With r2SCAN+rVV10, we obtain for one H2O molecule in non-crystalline As2Se3 (most stable site in a single supercell, center 1.5 Å from the nearest unperturbed host atom, shortest guest–host distance d(H–Se) = 2.37 Å, static) (remark: a learned potential made the glass) a Bader charge of the molecule of -0.07 e, a longest bond length in the molecule of 0.979 Å, a largest displacement of an atom of the glass of 1.95 Å, a strain energy of the glass of 0.16 eV and a strain energy that stays once the gas is removed of 0.04 eV.
Calculations on a Fe_In center in bixbyite In2O3 (space group No. 206) (S6 In site, charge state +1, 4 unpaired electrons, phonon scattering by free carriers neglected, 1e20 cm⁻³ defects) with r2SCAN + T-matrix and Boltzmann transport (remark: this method missed its lab check on dopants that give free carriers; leaves out scattering by the defect's spin or reorientation; the change in the bonds probably reaches beyond the atoms calculated) yield a lattice thermal conductivity at 300 K (with only the defect's mass change) of 13.1 W/(m K).
Calculations on TiCpCl3 adsorbed on Si-terminated C54-TiSi2(111) precovered with 8.8 Si per nm² (surface cell area 1.82 nm²) with rev-vdW-DF2 (remark: this method missed its lab check on clean surfaces; the search may have missed a lower arrangement of the layer; the clean surface's cell may differ in width) yield a change in adsorption energy from the clean surface (positive if weaker) of -0.09 eV.
Calculations on decomposition of adsorbed CH3OH to adsorbed CH3 and adsorbed OH on Mo(321) with 10.8 preadsorbed F atoms per nm² (surface cell area 1.11 nm²) with rev-vdW-DF2 (remark: a structure isn't fully relaxed) yield a C-O distance in the transition state (breaking bond) of 2.51 Å, a magnitude of the transition state's imaginary frequency (rigid slab) of 327 cm-1, a net Bader charge on the adsorbate in the transition state of -0.46 e and a zero-point correction to the forward barrier of -0.24 eV.
Calculations on the aqueous equilibrium [Ce(H3SiO4)2(H2O)6]⁺ ⇌ [Ce(H3SiO4)2(OH)(H2O)4] + H2O + H⁺ (ligand, in any protonation state: silicate) with PBE0-D3(BJ)/SMD//B3LYP-D4 with no outer waters and a literature proton hydration energy (remark: the same calculation in ωB97M-V/SMD missed its lab check; the method's mean absolute error on like measurements is 4.1 log units) yield a pKa at 25 °C of 11.7.
Calculations on the reaction N (adatom) + As (top layer) → N (top layer) + As (adatom) (incorporation of an adatom) on clean AlAs (110) (1.36 nm² surface cell) with rev-vdW-DF2//r2SCAN+rVV10 (remark: not checked against measurements; includes a rearrangement of the surface) yield an incorporation energy (negative if favourable) of -1.37 eV.
Calculations on the band of the bend of OH bonded to Si (mixed with the motion of the slab's own bonds; the lower in wavenumber of 2 such; one mode per cell) at the reacting site after the step O-HfCl3* + N2H4 → O-HfCl2(NHNH2)* + HCl (earlier: HfCl4 binds at O-H and loses Cl as HCl) on α-cristobalite SiO2(101) with 4.9 single silanols per nm² (1.6 nm² cell) with DFT (PBEsol) (remark: such values missed their lab check in r2SCAN+rVV10; another conformer than in r2SCAN+rVV10; the product may have lower forms; less sure, as it couples to atoms that were held) yield a harmonic wavenumber of 865 cm-1.
With r2SCAN-D4/SMD//B3LYP-D4, we obtain for the aqueous oxidation of the Si-H bond of Si(CH3)3-H (a cluster model of hydrogen-rich SiC or SiCO) by peracetic acid (3 extra explicit waters, c(etchant) = 1 mol/L, oxidation in one step) (remark: this method missed its lab check) a Gibbs energy of the reactant complex relative to the separated reactants (25 °C) of 21.8 kJ/mol, a Gibbs energy of the transition state relative to the separated reactants (Si-O forms, H-O forms, Si-H breaks, O-O breaks and 2 H transfers, 25 °C) of 66.8 kJ/mol and a Gibbs energy of the product complex relative to the separated reactants (25 °C) of -418.1 kJ/mol.
With rev-vdW-DF2 with HSE06 band edges, we obtain for a Ca_Ge center in argutite (GeO2) (Δμ_i = 0 for all elements, relative to the elemental phases) (remark: not checked against measurements) a formation energy with Fermi level in mid gap of 1.96 eV and a most stable charge with Fermi level in mid gap of -2 e.
Calculations on Al_Ga–Li_Ga in hexagonal GaN (total spin moment of 3 μB in the +1 charge state and 2 μB in the 0 charge state) with DD-r2SCAN (remark: the same atoms are lower as another defect; the spin is unsure) yield a mass-weighted displacement ΔQ between the charge states (+1/0) of 1.85 amu^½ Å and a largest displacement of an atom between the charge states (+1/0) of 0.16 Å.
Calculations on cubic CoSi2 (space group No. 225) (C1 fluorite lattice, fully relaxed shear along [1-10] on the (110) plane) with r2SCAN meta-GGA yield a volume change (at 1.4% shear strain) of 0.0 %, a volume change (at 3.5% shear strain) of 0.0 %, a volume change (at 7% shear strain) of 0.1 %, a volume change (at 10.5% shear strain) of 0.3 %, a volume change (at 14% shear strain) of 0.6 % and a volume change (at 17.5% shear strain) of 0.9 %.
Calculations on an interstitial C atom close to the interface between SiO2 and 4H-SiC(11-20) (6.3 Å into 4H-SiC from interface 2, bonded to 1 C + 2 Si at charge +2 and to 1 C + 3 Si at charge -2) with HSE06 hybrid DFT (remark: one site in one model) yield a net spin moment (charge state -1) of 1 μB, a length of the C atom's shortest bond, to C (charge state -1) of 1.413 Å, an intrinsic atomic orbital (IAO) charge of the C atom (charge state -1) of -0.70 e and a largest Hirshfeld spin of one atom, on C (charge state -1) of 0.37 μB.
Calculations on Cl hopping between interstitial positions in cubic Au (space group No. 225) (p(Cl2) = 1 bar, dilute-solution approximation, compound formation neglected) with RPBE + harmonic transition-state theory on rescaled r2SCAN geometries and vibrations (remark: not checked against measurements; the small cell strains the interstitial, raising its energy; the small cell strains the saddle, raising its energy; the barrier differs much at the rougher settings that chose the path) yield a log10 of the permeability in atoms/(m s) (100 °C) of -28.5, a log10 of the permeability in atoms/(m s) (400 °C) of -7.5 and a log10 of the permeability in atoms/(m s) (800 °C) of 2.2.
With HSE06 hybrid DFT, we obtain for N at the O site near the Al0.25Ga0.75N(0001) interface with Al2O3 on top (interface 2, Al0.25Ga0.75N (000-1) (N face)/amorphous Al2O3, d = 1.7 Å into the Al2O3, site bonded to 3 Al atoms) (remark: one site in one model) a net spin moment (charge state +2) of 1 μB, a length of the N atom's shortest bond, to O (charge state +2) of 1.347 Å, an intrinsic atomic orbital (IAO) charge of the N atom (charge state +2) of -0.34 e and a largest Hirshfeld spin of one atom, on N (charge state +2) of 0.61 μB.
With ωB97X-D3(BJ), we obtain for the complex of Mo(CH3)Br3 with Al(CH3)2Br formed when MoBr4 and Al(CH3)3 exchange ligands in the gas phase (triplet state) a Al-Br distance (bond that the reaction forms) of 2.40 Å and a Al-Br Mayer bond order (bond that the reaction forms) of 0.65.
With HSE06 hybrid DFT, we obtain for N_O–V_O in rhombohedral perovskite AlLaO3 (ground-state configuration in each charge state) (remark: rough, as the host's stress is far from linear; the supercell may bias an open shell's anisotropy; not checked against measurements) a slope of the formation energy with tensile biaxial strain in the (001) plane (charge 0) of -13 meV/%, a slope of the formation energy with tensile strain under uniaxial stress along [100] (charge 0, minimum over orientations) of -61 meV/% and a slope of the formation energy with tensile strain under uniaxial stress along [100] (charge 0, maximum over orientations) of 48 meV/%.
Calculations on the aqueous cleavage of the Si-Si bond of SiH(SiH3)2-SiH3 (a cluster model of silicon) by HF2⁻ (no further explicit waters, etchant at 1 mol/L, direct path with no adduct) with ωB97M-V/SMD//B3LYP-D4 (remark: this method missed its lab check; with so few waters the separated reactants lie too high, so the etchant seems too reactive) yield a Gibbs energy of the reactant complex relative to the separated reactants (25 °C) of 23.1 kJ/mol, a Gibbs energy of the first transition state relative to the separated reactants (Si-F forms and Si-Si breaks, 25 °C) of 83.5 kJ/mol, a Gibbs energy of the intermediate relative to the separated reactants (with the bond broken and a new group on the center, 25 °C) of 78.0 kJ/mol, a Gibbs energy of the second transition state relative to the separated reactants (H transfer, 25 °C) of 78.2 kJ/mol and a Gibbs energy of the product complex relative to the separated reactants (25 °C) of -67.7 kJ/mol.
Calculations on an O atom (bonded to 2 In and 2 Ga; 2.80 Å from the defect) at an O vacancy holding two H (charge +2; as one H on metal and a hydroxyl; the missing O was bonded to 2 Ga; nearest metals Ga at 1.8 Å, Ga at 2.0 Å, Ga at 2.7 Å, In at 3.3 Å and In at 3.5 Å) in amorphous In-Ga-O with In:Ga = 1:2 with r2SCAN meta-GGA (remark: not checked against measurements; a learned potential made the glass; without the cell's charged background, about 0.2 eV higher per unit of positive charge; with the core hole its sign may differ) yield an initial-state O 1s binding-energy shift (relative to its element's mean in the defect-free film) of 0.90 eV and an initial-state O 1s binding-energy shift (relative to the same atom without the defect) of 0.26 eV.
Calculations on a single bismuth adatom at the B-type step edge, with its triangular microfacet, on aluminum (111) with r2SCAN+rVV10 yield a distance to the nearest Al atom (at the step's foot) of 2.86 Å and a magnitude of its Hirshfeld spin moment (at the step's foot) of 0.00 μB.
Calculations on Al_Si–V_C in β-CSi (3C polytype, charge 0, spin 1/2, about Cs symmetry, nucleus: C with 4 Si at 1.86 to 1.89 Å, 4.88 Å from the atom with the most spin, mean of 2 alike) with PBEsol on HSE06 geometries (remark: another electronic state than HSE06's) yield an isotropic ¹³C hyperfine coupling a of 13.0 MHz, an axial ¹³C hyperfine coupling b (A∥ = a + 2b) of 0.49 MHz and a net spin on the atom (in its Voronoi cell) of 0.009 electrons.
With r2SCAN meta-GGA, we obtain for an In atom (with a share of the trapped electrons; neighbours O at 2.10, 2.28 and 2.30 Å; nearest metal Zn at 2.63 Å; 2.08 Å from the defect) at an O vacancy holding one H (charge -1; as H on metal; the missing O was bonded to 2 In and 2 Zn; nearest metals Zn at 1.8 Å, Zn at 2.0 Å, In at 2.1 Å, In at 2.6 Å and Zn at 3.8 Å) in amorphous InGaZnO4 (a-InGaZnO4) (remark: a learned potential made the glass; it may ionize in a larger cell; metals trap two of the electrons, and in HSE06 such forms are almost never as stable as charge +1) a gain of s electrons in the atom's sphere (relative to the same atom without the defect) of 0.32.
With HSE06 hybrid DFT, we obtain for C_Si–Na_i in c-Si (total spin moment of 1 μB in the 0 charge state and 0 μB in the -1 charge state) (remark: one charge is never the lowest (negative U); the pair isn't bound at some charges) a mass-weighted displacement ΔQ between the charge states (0/-1) of 3.53 amu^½ Å and a largest displacement of an atom between the charge states (0/-1) of 0.57 Å.
Calculations on the reaction 1/2 [Cu(Me-amd)]2(g) + 3 Al(CH3)3(g) → CuAl2(s) + Al(Me-amd)(CH3)2(g) + 7 CH3(g) (Me-amd: N,N'-dimethylacetamidinate) with CCSD(T) with measured sublimation enthalpies and rev-vdW-DF2's formation energy of the solid yield a reaction enthalpy at 298 K of 9.71 eV.
With HSE06 on r2SCAN geometries, we obtain for an O atom (bonded to 1 In, 1 Ga and 1 Zn; 2.31 Å from the defect) at interstitial H (charge +1; as a hydroxyl; nearest metals In at 2.6 Å, In at 2.7 Å, In at 2.7 Å, Zn at 2.9 Å and Ga at 2.9 Å) in amorphous multicomponent oxide with In, Ga and Zn cations in a mole ratio of 5:1:6 (remark: such values missed their lab check; a learned potential made the glass; includes a lasting rearrangement of the glass) a quadrupole coupling C_Q of ¹⁷O of 4.39 MHz.
With RPBE ΔSCF on r2SCAN+rVV10 geometries, we obtain for a surface Pd atom (bonded to H and 9 Pd; level with the adsorbate-free surface's top heavy atom; one of 6 alike) beside reacted SiH4 (split into SiH (on Pd) and 3 × H (on Pd)) on bare Pd(111) (coverage 0.95 per nm²) (remark: its lab check passed, but had no case like this; other products may be lower) a core-level Pd 3d5/2 binding energy (from the Fermi level, calibrated to one measured line) of 335.09 eV and a core-level Pd 3d5/2 binding-energy shift (relative to the substrate's own line) of 0.00 eV.
With ωB97X-D3(BJ), we obtain for the gas-phase abstraction Co(Me-amd)2 + CH3 → Co(CH3NC(CH3)NCH2)(Me-amd) + CH4 (Me-amd: N,N'-dimethylacetamidinate) a C-H distance (new bond in the second product) of 1.10 Å, a C-H Mayer bond order (new bond in the second product) of 1.00 and a Hirshfeld charge on the C in the second product of -0.17 e.
With r2SCAN on HSE06 geometries, we obtain for Ge_Al–N_i in w-AlN (charge -1, spin 1/2, about Cs symmetry, nucleus: Ge with 4 N at 1.79 to 2.03 Å, part of the defect and with the most spin) (remark: this charge is never the stable one) a quadrupole coupling eQVzz/h of ⁷³Ge of 76.4 MHz and a net spin on the atom (in its Voronoi cell) of 0.313 electrons.
With HSE06 on r2SCAN geometries, we obtain for a Zn atom (bonded to 4 O; 3.13 Å from the defect) at an O vacancy holding two H (charge +2; as one H on metal and a hydroxyl; the missing O was bonded to 1 Ga and 3 Zn; nearest metals Zn at 1.7 Å, Zn at 2.0 Å, Zn at 2.9 Å, Ga at 3.0 Å and Zn at 3.1 Å) in amorphous Ga-Zn-O with Ga:Zn = 1:2 (remark: such values missed their lab check; a learned potential made the glass; includes a lasting rearrangement of the glass) a quadrupole coupling C_Q of ⁶⁷Zn of -37.5 MHz.
Calculations on Si diffusion along the Σ9 (114)[1-10] symmetric tilt grain boundary in bcc W with r2SCAN meta-GGA (remark: this method missed its lab check; may depend on the cell's width) yield a migration barrier of the Si interstitial or interstitialcy (along [22-1]) of 4.44 eV.
Calculations on a Ge dangling bond (backed by three Ge) (charge -1; 0.2 Å into the Ge from the interface; nearest its centre are Ge at 0.0 Å, Ge at 2.5 Å and Ge at 2.5 Å) in a stack of HfO2-covered Ge(001) with PBEsol on HSE06 geometries (remark: atoms' shifts narrowly missed their lab check; one small model of the interface) yield an initial-state Ge 2p binding-energy shift caused by the defect (one atom 0.0 Å from the defect's centre) of -0.72 eV, an initial-state Ge 2p binding-energy shift caused by the defect (mean over 2 atoms 2.5 Å from the defect's centre) of -0.35 eV, an initial-state Ge 2p binding-energy shift caused by the defect (one atom 2.6 Å from the defect's centre) of -0.40 eV, an initial-state O 1s binding-energy shift caused by the defect (one atom 3.7 Å from the defect's centre, the lower in value of 2 sorts there) of -0.26 eV, an initial-state O 1s binding-energy shift caused by the defect (one atom 3.7 Å from the defect's centre, the higher in value of 2 sorts there) of -0.19 eV and an initial-state Ge 2p binding-energy shift caused by the defect (one atom 3.7 Å from the defect's centre) of -0.24 eV.
Calculations on the Ge-Si oxidation reaction of Ge(OH)3-SiH3 (a molecular model of SiGe) with aqueous peroxyacetic acid (reactants plus 3 explicit H2O, etchant conc. 1 M, multistep oxidative route) with LC-ωPBE-D3(BJ)/SMD//B3LYP-D4 (remark: this method missed its lab check) yield a Gibbs energy of the first transition state relative to the separated reactants (Si-O forms, Ge-Si breaks and 3 H transfers, 25 °C) of 70.2 kJ/mol, a Gibbs energy of the intermediate relative to the separated reactants (with the bond broken and nothing in its place, 25 °C) of 37.8 kJ/mol and a Gibbs energy of the second transition state relative to the separated reactants (Ge-O forms, O-O breaks and H transfer, 25 °C) of 77.4 kJ/mol.
With DFT-LDA, we obtain for rutile TiO2 with 1 Dy for Ti and 1 Ta for Ti in 16 formula units (lowest arrangement found, stress-free, space group Cm, the ideal rutile cell's axes a ≤ b) (remark: the same calculation in r2SCAN+rVV10 missed its lab check; the rutile cell can't hold a distortion that may lower it; functionals disagree on how polar it is; the cell is polar, so this may be a frozen ferroelectric's response; undoped rutile TiO2 comes out much too soft) a soft-mode frequency along a of 33 cm-1, a soft-mode frequency along b of 33 cm-1, a soft-mode frequency along c of 35 cm-1, a soft-mode share of the ionic permittivity along a of 0.40, a soft-mode share of the ionic permittivity along b of 0.40 and a soft-mode share of the ionic permittivity along c of 0.89.